Simulation summary

Crystal  Space group  System  Theory  Nearest-neighbour Pd–O distance, charge state 0 [Å]  off-centre displacement of the Pd atom at charge 0 [Å]  Nearest-neighbour Pd–O distance, charge state -2 [Å]  off-centre displacement of the Pd atom at charge -2 [Å]  Nearest-neighbour Pd–O distance, charge state -3 [Å]  off-centre displacement of the Pd atom at charge -3 [Å]
rhombohedral lead zirconate titanate 50/50 (Pb2ZrTiO6)  R3m  point defect Pd_Ti  DD-RSH-CAM  1.98  0.17  2.15  0.07  2.02  1.01